formula; space group; case; functional; result
orthorhombic Ca₂ScGaTe₅(010) surface; Cmc2₁; terminated by Te over Te, from the bulk band edges; r2SCAN+rVV10; electron affinity χ 4.61 eV
monoclinic CsGaSe₃; P2₁/c; As(Se) defect, 4e (0.05, 0.68, 0.86); r2SCAN+rVV10 with HSE06 band edges; "zero-phonon transition energy for electron capture by the q = 0 defect 1.83 eV; structural relaxation energy after a defect of charge 0 captures an electron 1.07 eV; mean energy of the phonons coupled to electron capture by a center of charge 0 13 meV; lower limit of the Huang-Rhys parameter for electron capture at q = 0 85.1; classical barrier for electron capture by multiphonon emission at a center of charge 0 0.13 eV; Eem (radiative e⁻ capture, initial charge 0) 0.76 eV"